Computed values

NbV6Sb (space group Pmm2)
functional: DFT-PBE
volumetric mass density: 7.20 g/cm^3
decomposition energy (negative if stable): 63 meV atom⁻¹
E_coh per atom: 5.31 eV atom⁻¹
DOS at E_F: 0.77 per eV per atom